DFT results

Compound & Method & Shortest Rh_ads–Rh_surf distance [angstrom] & d(Cl_ads–Rh_surf), shortest [angstrom] & d(H_ads–Rh_surf), shortest [angstrom] & Rh–Cl bond length in the adsorbate [angstrom] & Rh–H bond length in the adsorbate [angstrom] \\
\hline
RhHCl2 adsorbed on Rh(111) & rev-vdW-DF2 & 2.50 & 2.40 & 1.91 & 2.33 & 1.81 \\